DFT results

According to HSEsol, CaRu2Sb2 in I4/mmm has a volume of 20.9 Å3/atom.

According to r²SCAN, NaAlS2 in R3m has a volume of 18.0 Å3/atom.

According to HSE12s, IrAgCu3 in Cm has a volume of 13.7 Å3/atom.

At the HSE06 level, YPdZn4 in R3m shows a volume of 17.0 Å3/atom.